Relaxed structures from a DFT study of an N vacancy near the interface of Al2SiO5 on GaN(0001)

They can include metastable forms and reference structures, such as a clean host or a free molecule. Learned potentials proposed many of the starting structures, and made any amorphous part.

A periodic cell (Al30Ga75H4N74O76Si15, charge -1), relaxed in r2SCAN:
274
Lattice="11.4785 0 0 -0.4415 11.47 0 0.5053 -0.5656 23.5528" pbc="T T T"
N 0.436 1.696 0.05
N 3.551 0.949 0.061
N 2.665 3.968 0.099
N 8.051 5.576 0.068
N 10.267 7.878 0.062
N 7.23 8.627 0.06
N 0.971 10.173 0.058
N 9.38 10.902 0.098
Ga 8.445 0.745 0.5
Ga 5.357 1.509 0.509
Ga 7.541 3.755 0.537
Ga 10.639 3.051 0.589
Ga 4.473 4.525 0.603
Ga 1.397 5.313 0.638
Ga 9.853 6.037 0.605
Ga 6.675 6.845 0.639
Ga 3.621 7.548 0.557
Ga 5.836 9.851 0.581
Ga 2.801 10.573 0.614
Ga 2.189 2.208 0.745
Ga 0.571 8.359 0.667
Ga 8.929 9.116 0.746
Ga -0.34 11.436 0.774
N 8.462 0.704 2.477
N 5.374 1.452 2.484
N 10.579 3.088 2.478
N 7.542 3.772 2.497
N 3.605 7.566 2.543
N 5.842 9.892 2.539
N 4.463 4.497 2.572
N 1.411 5.305 2.583
N 9.793 6.094 2.554
N 6.7 6.832 2.592
N 0.555 8.356 2.595
N 2.756 10.619 2.565
N 0.109 -0.01 2.692
N 2.214 2.184 2.672
N 8.949 9.148 2.661
Ga 8.863 2.502 3.142
Ga 6.712 0.2 3.179
Ga 3.614 0.931 3.218
Ga 5.8 3.236 3.171
Ga 2.703 3.971 3.246
Ga 11.105 4.813 3.186
Ga 8.027 5.543 3.176
Ga 4.926 6.284 3.188
Ga 1.871 7.067 3.244
Ga 10.267 7.848 3.243
Ga 7.161 8.614 3.222
Ga 4.078 9.343 3.191
Ga 0.998 10.144 3.26
Ga 9.379 10.947 3.272
Ga 0.368 1.862 3.397
N 6.774 0.164 5.139
N 8.877 2.476 5.096
N 5.825 3.218 5.127
N 11.128 4.804 5.129
N 8.044 5.529 5.133
N 4.943 6.243 5.145
N 3.71 0.866 5.158
N 2.682 3.845 5.203
N 1.889 7.011 5.187
N 10.281 7.836 5.187
N 7.205 8.6 5.172
N 4.12 9.306 5.152
N 1.057 10.041 5.189
N 9.509 10.957 5.218
Ga 10.76 2.908 5.518
Ga 8.546 0.694 5.787
Ga 5.431 1.434 5.78
Ga 7.592 3.741 5.758
Ga 4.465 4.444 5.779
Ga 1.429 5.21 5.789
Ga 9.812 6.042 5.773
Ga 6.713 6.796 5.764
Ga 3.655 7.533 5.802
Ga 0.579 8.302 5.833
Ga 8.991 9.149 5.806
Ga 5.866 9.856 5.794
Ga 2.806 10.571 5.824
Ga 0.368 0.017 5.912
Ga 2.214 1.936 5.893
N 10.758 2.916 7.601
N 8.529 0.663 7.742
N 5.413 1.437 7.733
N 7.625 3.716 7.715
N 4.524 4.487 7.732
N 1.459 5.245 7.742
N 9.849 6.015 7.719
N 6.721 6.781 7.718
N 3.664 7.537 7.751
N 0.594 8.325 7.793
N 8.955 9.073 7.76
N 5.852 9.85 7.752
N 2.781 10.582 7.802
N 11.596 -0.15 7.887
N 2.357 2.176 7.876
Ga 6.752 0.18 8.34
Ga 8.996 2.457 8.309
Ga 11.17 4.699 8.296
Ga 8.069 5.516 8.298
Ga 3.682 0.885 8.437
Ga 0.553 1.665 8.393
Ga 5.846 3.223 8.358
Ga 2.777 3.978 8.398
Ga 4.964 6.255 8.394
Ga 1.907 7.022 8.391
Ga 10.299 7.8 8.366
Ga 7.181 8.561 8.357
Ga 4.099 9.298 8.433
Ga 9.377 10.841 8.437
Ga 1.027 10.098 8.502
N 8.091 5.53 10.229
N 6.739 0.208 10.266
N 8.982 2.474 10.296
N 5.836 3.241 10.31
N 11.185 4.72 10.274
N 1.918 7.028 10.331
N 10.331 7.79 10.311
N 7.166 8.546 10.304
N 3.67 0.879 10.413
N 0.52 1.672 10.374
N 2.765 3.987 10.376
N 4.96 6.235 10.358
N 4.098 9.27 10.391
N 9.325 10.828 10.432
N 1.012 10.139 10.526
Ga 7.627 3.768 10.826
Ga 9.855 6.009 10.829
Ga 8.466 0.704 10.947
Ga 5.432 1.443 10.943
Ga 2.311 2.18 10.876
Ga 1.446 5.27 10.947
Ga 6.736 6.757 10.882
Ga 5.873 9.866 10.893
Ga 11.509 -0.088 11.047
Ga 10.719 2.984 10.969
Ga 4.523 4.485 11.043
Ga 0.606 8.292 10.956
Ga 8.929 8.99 11.018
Ga 3.664 7.495 11.115
Ga 2.848 10.559 11.138
H 9.014 8.592 12.495
O 6.017 10.353 12.602
O 2.25 2.083 12.748
O 7.598 3.82 12.682
O 9.808 5.661 12.687
O 6.842 6.389 12.675
O 8.366 1.091 12.822
O 5.473 1.809 12.804
O 0.986 8.151 12.778
O 11.105 0.36 12.911
O 11.107 3.146 12.886
O 4.179 4.151 12.92
O 1.193 5.44 12.857
O 3.587 7.054 12.899
O 3.331 10.389 12.909
Al 7.128 2.262 13.403
Al 0.631 1.77 13.506
Al 11.15 4.821 13.482
Al 8.203 5.423 13.482
Al 3.88 2.236 13.599
Al 2.147 6.662 13.775
Al 9.52 0.187 13.873
O 8.148 10.1 13.999
Si 6.459 10.082 14.088
Si 0.564 8.817 14.194
Al 6.36 7.036 14.276
Si 4.275 4.767 14.447
O 1.341 10.204 14.448
Si 2.885 10.784 14.386
O 10.503 8.887 14.473
O 3.478 0.884 14.641
O 8.139 7.035 14.605
O 5.958 8.649 14.615
Al 8.839 8.636 14.829
O 8.742 4.484 14.874
O 5.555 5.604 14.855
O 7.116 2.408 15.077
O 4.086 3.25 15.136
O 2.941 5.509 15.098
O 1.162 7.539 15.098
O 6.478 -0.281 15.156
O 0.795 1.728 15.183
O 11.189 5.248 15.261
O 9.725 0.758 15.459
O 3.558 10.275 15.856
Si 9.756 4.762 16.022
Al 0.092 6.76 16.436
O 8.618 9.239 16.402
Al 5.616 -0.369 16.648
Al 1.065 0.843 16.577
Si 6.673 2.45 16.57
Al 3.637 2.408 16.745
O 5.308 1.528 16.833
O 10.092 3.373 16.85
O 0.76 10.596 16.88
Al 9.484 1.37 17.003
O 1.752 3.525 16.971
Al 2.767 5.053 16.959
O 9.694 6.12 16.952
O 6.6 3.904 17.215
O 2.692 0.993 17.302
O 1.454 6.189 17.426
O 11.153 8.163 17.397
Al 2.658 10.651 17.398
O 7.769 1.616 17.524
Al 11.697 3.257 17.705
O 3.998 3.899 17.738
O 3.883 6.625 17.68
O 6.703 6.795 17.712
O 6.529 10.145 17.747
Si 8.141 9.712 17.814
O 11.301 1.404 17.881
Si 0.387 9.436 17.971
O 9.365 -0.271 18.216
Al 8.42 6.75 18.216
O 2.022 9.069 18.192
O 4.212 10.827 18.219
Al 2.409 7.336 18.447
Si 5.315 6.915 18.508
Al 5.55 4.1 18.589
O 8.437 8.459 18.808
O 11.29 4.127 19.152
Al 5.443 10.075 19.217
O 11.234 10.204 19.207
Al 10.74 0.158 19.251
O 8.799 5.327 19.264
O 4.969 8.322 19.253
Al 7.508 1.737 19.385
O 9.135 2.56 19.449
O 5.374 5.606 19.539
O 6.162 2.82 19.623
Si 9.735 4.107 19.658
O 7.083 0.078 19.956
O 2.065 6.981 20.051
O 10.663 0.916 20.892
O 5.334 10.033 21.081
O 1.734 -0.347 21.296
O 7.624 1.981 21.329
O 1.388 2.59 21.294
O 10.096 3.834 21.282
O 2.315 4.746 21.312
O 9.373 7.325 21.296
O 8.024 9.867 21.346
O 4.574 2.623 21.408
O 6.342 7.51 21.358
O 2.908 9.059 21.382
Al 9.402 2.156 21.517
Si 6.203 2.941 21.52
O 6.667 4.483 21.488
Al 5.652 5.889 21.515
O 0.266 6.059 21.451
Si 2.407 6.376 21.501
O 4.041 6.7 21.502
O 0.216 8.681 21.456
Si 6.738 10.813 21.485
Al 0.441 4.266 21.561
Al 4.589 8.457 21.562
Al 7.917 8.153 21.717
Al 0.811 1.011 21.756
Al 3.018 3.215 21.807
Si 1.502 9.622 21.836
Si 10.858 7.346 21.861
H 3.989 0.397 22.594
H 8.514 5.03 22.601
H 9.923 10.256 22.633
N 7.156 -0.326 23.255
N 9.422 1.948 23.395
N 6.28 2.705 23.413
N 2.299 6.547 23.372
N 11.676 4.217 23.482
N 5.454 5.725 23.537
N 4.616 8.754 23.509

A periodic cell (Al30Ga75H4N74O76Si15, charge -1), relaxed in r2SCAN:
274
Lattice="11.4785 0 0 -0.4415 11.47 0 0.5053 -0.5656 23.5528" pbc="T T T"
N 0.509 1.679 0.045
N 2.73 4.008 0.048
N 7.265 8.621 0.048
N 8.106 5.561 0.082
N 10.304 7.849 0.079
N 1.005 10.162 0.058
N 9.428 10.886 0.107
Ga 8.49 0.726 0.514
Ga 5.418 1.503 0.481
Ga 2.308 2.211 0.614
Ga 7.604 3.74 0.559
Ga 4.542 4.534 0.567
Ga 1.437 5.309 0.636
Ga 9.906 6.005 0.641
Ga 6.726 6.837 0.631
Ga 3.656 7.543 0.551
Ga 5.87 9.839 0.574
Ga 2.835 10.566 0.598
Ga 10.738 2.997 0.69
Ga 0.603 8.356 0.681
Ga 8.964 9.093 0.74
Ga -0.292 11.43 0.781
N 8.495 0.681 2.484
N 5.451 1.448 2.453
N 2.436 2.234 2.491
N 7.638 3.739 2.516
N 4.565 4.523 2.529
N 3.626 7.565 2.539
N 5.859 9.879 2.535
N 10.754 2.948 2.633
N 1.438 5.307 2.582
N 9.859 6.025 2.596
N 6.753 6.817 2.584
N 0.573 8.366 2.614
N 2.765 10.624 2.554
N 0.135 -0.007 2.702
N 8.975 9.106 2.651
Ga 6.741 0.186 3.174
Ga 3.696 0.933 3.159
Ga 8.952 2.455 3.188
Ga 5.864 3.232 3.155
Ga 2.801 4.027 3.158
Ga 8.069 5.522 3.194
Ga 4.971 6.303 3.176
Ga 1.886 7.075 3.247
Ga 7.177 8.6 3.218
Ga 4.081 9.347 3.186
Ga 11.167 4.728 3.264
Ga 10.29 7.811 3.255
Ga 1 10.163 3.288
Ga 9.385 10.912 3.253
Ga 0.742 1.79 3.392
N 6.685 0.165 5.133
N 3.65 0.924 5.116
N 8.862 2.429 5.128
N 5.827 3.232 5.113
N 2.773 4.046 5.113
N 4.943 6.3 5.132
N 4.029 9.35 5.147
N 11.138 4.609 5.207
N 8.047 5.512 5.151
N 1.829 7.08 5.191
N 10.261 7.782 5.2
N 7.129 8.575 5.166
N 0.897 10.228 5.236
N 9.283 10.825 5.178
Ga 2.206 2.206 5.539
Ga 8.442 0.656 5.799
Ga 5.375 1.458 5.769
Ga 7.591 3.723 5.766
Ga 4.511 4.513 5.762
Ga 1.407 5.25 5.783
Ga 9.837 5.958 5.79
Ga 6.702 6.786 5.772
Ga 3.617 7.561 5.794
Ga 0.523 8.395 5.84
Ga 8.903 9.054 5.808
Ga 5.796 9.854 5.787
Ga 2.706 10.643 5.813
Ga 11.39 0.105 5.922
Ga 10.687 2.668 5.856
N 5.349 1.454 7.72
N 2.229 2.179 7.652
N 7.576 3.718 7.726
N 4.477 4.496 7.718
N 1.41 5.265 7.737
N 9.811 6.024 7.734
N 6.681 6.776 7.726
N 3.623 7.552 7.743
N 5.797 9.853 7.745
N 8.461 0.665 7.762
N 10.656 2.97 7.812
N 0.546 8.343 7.796
N 8.899 9.067 7.767
N 2.716 10.603 7.784
N 11.52 -0.144 7.901
Ga 6.676 0.184 8.345
Ga 3.58 0.932 8.35
Ga 2.71 3.96 8.328
Ga 8.033 5.517 8.311
Ga 0.488 1.672 8.398
Ga 8.9 2.453 8.394
Ga 5.795 3.237 8.352
Ga 11.13 4.743 8.359
Ga 4.916 6.264 8.394
Ga 1.867 7.04 8.383
Ga 10.252 7.809 8.373
Ga 7.123 8.561 8.364
Ga 4.039 9.321 8.42
Ga 0.964 10.118 8.489
Ga 9.302 10.837 8.465
N 8.051 5.536 10.243
N 6.674 0.214 10.274
N 3.602 0.911 10.347
N 5.789 3.255 10.304
N 2.714 3.98 10.326
N 11.146 4.746 10.323
N 1.878 7.039 10.325
N 10.285 7.804 10.319
N 7.112 8.553 10.306
N 0.479 1.677 10.379
N 8.912 2.471 10.36
N 4.912 6.245 10.358
N 4.042 9.289 10.38
N 0.96 10.151 10.521
N 9.265 10.832 10.453
Ga 5.363 1.458 10.918
Ga 2.26 2.192 10.88
Ga 7.569 3.784 10.856
Ga 1.417 5.28 10.943
Ga 9.81 6.028 10.858
Ga 6.69 6.763 10.89
Ga 5.814 9.87 10.894
Ga 8.399 0.696 10.982
Ga 10.672 2.992 10.973
Ga 4.466 4.49 11.019
Ga 0.565 8.303 10.955
Ga 8.873 8.991 11.031
Ga 11.458 -0.081 11.053
Ga 3.619 7.513 11.109
Ga 2.792 10.59 11.106
H 8.95 8.578 12.504
O 6.004 10.317 12.609
O 2.217 2.09 12.749
O 7.54 3.834 12.707
O 9.776 5.671 12.711
O 6.826 6.415 12.683
O 5.424 1.812 12.788
O 0.961 8.154 12.774
O 11.065 0.37 12.918
O 8.314 1.082 12.851
O 11.079 3.152 12.892
O 4.136 4.166 12.905
O 1.183 5.443 12.858
O 3.562 7.084 12.897
O 3.304 10.469 12.877
Al 7.077 2.261 13.406
Al 0.596 1.775 13.512
Al 11.134 4.83 13.478
Al 8.171 5.428 13.507
Al 3.844 2.246 13.6
Al 2.133 6.668 13.777
Al 9.486 0.193 13.896
O 8.129 10.098 14.02
Si 6.442 10.079 14.101
Si 0.547 8.821 14.192
Al 6.341 7.051 14.287
Si 4.262 4.774 14.434
O 1.332 10.207 14.433
Si 2.868 10.808 14.375
O 10.487 8.894 14.47
O 8.116 7.04 14.628
O 3.443 0.906 14.657
O 5.934 8.656 14.653
O 5.546 5.603 14.844
Al 8.828 8.638 14.848
O 8.726 4.485 14.889
O 7.08 2.412 15.076
O 4.077 3.262 15.13
O 2.939 5.525 15.096
O 1.147 7.546 15.098
O 6.463 -0.269 15.153
O 0.775 1.725 15.189
O 11.187 5.245 15.258
O 9.711 0.762 15.478
O 3.549 10.286 15.839
Si 9.757 4.759 16.021
Al 0.095 6.753 16.445
O 8.639 9.247 16.423
Al 5.611 -0.357 16.648
Al 1.056 0.814 16.565
Si 6.657 2.449 16.574
Al 3.605 2.414 16.744
O 5.289 1.533 16.84
O 10.11 3.363 16.83
O 1.79 3.515 16.943
O 0.756 10.569 16.867
Al 9.488 1.402 17.017
Al 2.791 5.06 16.96
O 9.702 6.114 16.955
O 6.603 3.904 17.215
O 2.678 0.98 17.303
O 1.467 6.184 17.425
O 11.159 8.145 17.423
Al 2.657 10.643 17.391
O 7.759 1.607 17.514
Al 0.248 3.244 17.671
O 3.895 6.62 17.687
O 6.719 6.787 17.728
O 4.008 3.895 17.754
Si 8.154 9.715 17.835
O 6.54 10.147 17.759
O 11.319 1.396 17.873
Si 0.39 9.427 17.978
O 9.366 -0.265 18.244
Al 8.439 6.74 18.231
O 2.028 9.064 18.195
O 4.214 10.814 18.213
Si 5.328 6.908 18.517
Al 2.417 7.333 18.452
Al 5.565 4.09 18.596
O 8.448 8.452 18.822
O 11.329 4.122 19.113
Al 5.449 10.071 19.215
O 11.245 10.209 19.21
Al 10.755 0.169 19.253
O 8.84 5.311 19.27
O 4.974 8.316 19.26
Al 7.568 1.739 19.381
O 9.195 2.544 19.371
O 5.387 5.596 19.547
O 6.231 2.833 19.632
Si 9.782 4.083 19.634
O 7.104 0.098 19.974
O 2.073 6.988 20.06
O 10.702 0.915 20.905
O 5.369 10.027 21.078
O 1.757 -0.369 21.288
O 7.718 2.013 21.323
O 1.445 2.579 21.293
O 10.152 3.799 21.261
O 2.337 4.748 21.288
O 9.406 7.307 21.306
O 6.373 7.513 21.342
O 8.066 9.858 21.328
O 4.641 2.643 21.394
O 2.941 9.055 21.383
Si 6.276 2.957 21.506
O 6.727 4.502 21.49
Al 5.69 5.891 21.512
O 0.286 6.025 21.474
Si 2.436 6.374 21.5
O 4.069 6.693 21.499
O 0.247 8.653 21.469
Si 6.779 10.802 21.476
Al 9.475 2.143 21.578
Al 0.481 4.239 21.588
Al 4.622 8.45 21.55
Al 7.952 8.147 21.703
Al 0.859 1.002 21.753
Al 3.079 3.236 21.766
Si 1.529 9.605 21.836
Si 10.888 7.318 21.876
H 4.115 0.31 22.506
H 8.58 5.014 22.615
H 9.971 10.244 22.642
N 7.213 -0.335 23.243
N 6.349 2.703 23.399
N 2.328 6.543 23.372
N 4.141 0.35 23.526
N 9.507 1.937 23.456
N 11.713 4.167 23.521
N 5.504 5.739 23.523
N 4.651 8.746 23.502

A periodic cell (Al30Ga75H4N74O76Si15, net moment 1 μB), relaxed in r2SCAN:
274
Lattice="11.4785 0 0 -0.4415 11.47 0 0.5053 -0.5656 23.5528" pbc="T T T"
N 3.609 0.924 0.009
N 7.252 8.617 0.045
N 0.489 1.676 0.057
N 2.712 3.988 0.072
N 8.09 5.561 0.08
N 10.294 7.852 0.075
N 0.997 10.156 0.057
N 9.409 10.884 0.101
Ga 8.472 0.73 0.499
Ga 5.401 1.502 0.487
Ga 7.588 3.74 0.548
Ga 3.648 7.542 0.54
Ga 4.526 4.529 0.572
Ga 1.428 5.309 0.632
Ga 9.89 6.009 0.624
Ga 6.71 6.836 0.624
Ga 5.859 9.839 0.565
Ga 2.827 10.562 0.593
Ga 2.273 2.206 0.653
Ga 10.711 3.005 0.663
Ga 0.594 8.348 0.67
Ga 8.95 9.09 0.73
Ga -0.31 11.414 0.758
N 8.481 0.686 2.48
N 5.421 1.449 2.466
N 7.619 3.741 2.514
N 4.539 4.514 2.541
N 3.621 7.566 2.536
N 5.852 9.881 2.531
N 2.361 2.219 2.563
N 10.722 2.968 2.619
N 1.433 5.308 2.583
N 9.843 6.035 2.583
N 6.739 6.816 2.581
N 0.566 8.358 2.606
N 8.962 9.107 2.646
N 2.76 10.624 2.556
N 0.117 -0.03 2.691
Ga 6.725 0.187 3.168
Ga 3.672 0.928 3.174
Ga 8.927 2.461 3.173
Ga 5.85 3.233 3.155
Ga 2.779 4.023 3.172
Ga 11.156 4.757 3.234
Ga 8.057 5.526 3.184
Ga 4.96 6.3 3.17
Ga 1.886 7.076 3.238
Ga 10.281 7.816 3.242
Ga 7.166 8.599 3.209
Ga 4.081 9.345 3.179
Ga 9.362 10.908 3.236
Ga 0.633 1.764 3.329
Ga 1.003 10.144 3.264
N 6.696 0.174 5.13
N 3.623 0.929 5.134
N 8.909 2.436 5.125
N 5.835 3.228 5.115
N 2.757 4.021 5.13
N 8.049 5.514 5.143
N 4.943 6.294 5.13
N 4.046 9.353 5.144
N 11.147 4.669 5.181
N 1.846 7.077 5.184
N 10.265 7.799 5.189
N 7.141 8.583 5.16
N 0.933 10.189 5.214
N 9.318 10.854 5.173
Ga 2.261 2.219 5.682
Ga 8.457 0.668 5.798
Ga 5.379 1.458 5.773
Ga 10.705 2.821 5.802
Ga 7.601 3.727 5.765
Ga 4.518 4.512 5.767
Ga 1.421 5.268 5.79
Ga 9.826 5.991 5.784
Ga 6.705 6.79 5.769
Ga 3.631 7.565 5.796
Ga 0.535 8.369 5.837
Ga 8.91 9.067 5.804
Ga 5.81 9.858 5.788
Ga 2.728 10.628 5.821
Ga 11.472 -0.009 5.886
N 5.362 1.455 7.72
N 2.259 2.187 7.699
N 7.592 3.719 7.719
N 4.49 4.499 7.718
N 1.424 5.268 7.737
N 9.823 6.023 7.724
N 6.692 6.782 7.72
N 3.634 7.554 7.742
N 5.81 9.857 7.742
N 8.477 0.67 7.75
N 10.686 2.96 7.754
N 0.556 8.348 7.788
N 8.914 9.075 7.758
N 2.73 10.605 7.785
N 11.541 -0.125 7.851
Ga 6.693 0.186 8.345
Ga 8.042 5.521 8.31
Ga 3.61 0.921 8.379
Ga 0.505 1.676 8.405
Ga 8.92 2.456 8.379
Ga 5.81 3.239 8.358
Ga 2.732 3.982 8.359
Ga 11.144 4.745 8.355
Ga 4.93 6.269 8.399
Ga 1.879 7.046 8.39
Ga 10.263 7.81 8.371
Ga 7.136 8.565 8.364
Ga 4.055 9.319 8.426
Ga 0.979 10.12 8.488
Ga 9.318 10.845 8.45
N 8.062 5.537 10.237
N 6.691 0.217 10.268
N 8.933 2.476 10.34
N 5.802 3.256 10.305
N 2.727 3.986 10.339
N 11.156 4.742 10.31
N 1.886 7.041 10.325
N 10.295 7.802 10.31
N 7.126 8.556 10.303
N 3.617 0.91 10.359
N 0.49 1.679 10.367
N 4.924 6.247 10.358
N 4.054 9.29 10.38
N 9.286 10.839 10.43
N 0.968 10.156 10.505
Ga 5.382 1.458 10.929
Ga 2.273 2.194 10.887
Ga 7.584 3.784 10.853
Ga 9.82 6.027 10.856
Ga 6.703 6.766 10.891
Ga 5.828 9.872 10.898
Ga 8.417 0.701 10.973
Ga 10.685 2.994 10.98
Ga 4.483 4.495 11.035
Ga 1.423 5.284 10.954
Ga 0.572 8.306 10.955
Ga 8.889 8.997 11.022
Ga 11.471 -0.079 11.056
Ga 3.628 7.513 11.114
Ga 2.803 10.586 11.114
H 8.985 8.608 12.496
O 6.009 10.337 12.606
O 2.224 2.086 12.748
O 7.557 3.827 12.702
O 9.784 5.668 12.704
O 6.831 6.406 12.679
O 8.332 1.081 12.839
O 5.438 1.812 12.791
O 0.96 8.163 12.766
O 11.076 0.368 12.91
O 11.089 3.151 12.887
O 4.145 4.161 12.909
O 1.182 5.444 12.859
O 3.564 7.074 12.895
O 3.305 10.448 12.88
Al 7.093 2.258 13.409
Al 0.605 1.773 13.517
Al 11.134 4.827 13.489
Al 8.18 5.426 13.507
Al 3.854 2.239 13.604
Al 2.14 6.659 13.786
Al 9.494 0.183 13.89
O 8.133 10.092 14.015
Si 6.445 10.078 14.097
Si 0.547 8.819 14.19
Al 6.344 7.045 14.284
Si 4.268 4.766 14.442
O 1.331 10.206 14.436
Si 2.869 10.798 14.377
O 10.488 8.889 14.472
O 3.451 0.896 14.65
O 8.119 7.034 14.621
O 5.933 8.651 14.633
O 5.553 5.597 14.844
O 8.745 4.477 14.881
Al 8.829 8.632 14.851
O 7.097 2.408 15.079
O 4.081 3.254 15.133
O 2.943 5.517 15.099
O 1.149 7.542 15.092
O 6.469 -0.274 15.154
O 0.78 1.729 15.191
O 11.191 5.244 15.265
O 9.719 0.757 15.469
O 3.55 10.279 15.841
Si 9.758 4.756 16.029
Al 0.094 6.755 16.442
O 8.629 9.235 16.425
Al 5.611 -0.364 16.648
Al 1.062 0.825 16.573
Si 6.668 2.448 16.576
O 5.301 1.53 16.842
Al 3.62 2.41 16.751
O 10.105 3.367 16.851
O 0.756 10.578 16.872
Al 9.493 1.384 17.011
O 1.78 3.516 16.962
Al 2.784 5.055 16.965
O 9.696 6.115 16.956
O 6.609 3.903 17.219
O 2.686 0.982 17.304
O 1.463 6.185 17.425
O 11.156 8.151 17.413
Al 2.656 10.642 17.391
O 7.773 1.614 17.523
Al 0.241 3.248 17.695
O 3.892 6.622 17.691
O 6.712 6.792 17.731
O 4.01 3.896 17.751
Si 8.148 9.71 17.835
O 6.535 10.142 17.758
O 11.313 1.397 17.881
Si 0.389 9.429 17.976
O 9.367 -0.271 18.237
Al 8.433 6.744 18.229
O 2.025 9.064 18.194
O 4.211 10.814 18.213
Al 2.412 7.334 18.45
Si 5.322 6.91 18.522
Al 5.566 4.092 18.595
O 8.441 8.453 18.83
O 11.321 4.117 19.146
Al 5.445 10.073 19.216
O 11.246 10.204 19.214
Al 10.752 0.16 19.254
O 8.829 5.317 19.274
O 4.968 8.315 19.277
Al 7.551 1.735 19.382
O 9.176 2.548 19.43
O 6.214 2.828 19.637
O 5.384 5.596 19.551
Si 9.768 4.095 19.654
O 7.099 0.089 19.966
O 2.07 6.98 20.057
O 10.692 0.909 20.907
O 5.359 10.031 21.082
O 1.754 -0.364 21.301
O 7.684 1.987 21.34
O 1.428 2.577 21.305
O 10.134 3.817 21.284
O 2.333 4.74 21.302
O 9.398 7.304 21.306
O 6.364 7.506 21.345
O 8.055 9.862 21.34
O 4.623 2.625 21.409
O 2.932 9.051 21.382
Al 9.451 2.147 21.547
Si 6.256 2.945 21.508
O 6.711 4.489 21.498
Al 5.68 5.884 21.504
O 0.29 6.03 21.478
Si 2.426 6.368 21.498
O 4.06 6.689 21.505
Al 4.616 8.445 21.533
O 0.237 8.657 21.467
Si 6.768 10.807 21.476
Al 0.47 4.239 21.577
Al 7.942 8.146 21.694
Al 0.842 0.999 21.756
Al 3.063 3.222 21.781
Si 1.523 9.604 21.83
Si 10.882 7.321 21.869
H 4.073 0.342 22.54
H 8.563 5.011 22.612
H 9.946 10.241 22.635
N 7.195 -0.336 23.25
N 9.487 1.939 23.441
N 6.331 2.7 23.412
N 2.321 6.537 23.375
N 11.703 4.172 23.521
N 5.489 5.73 23.527
N 4.641 8.746 23.498
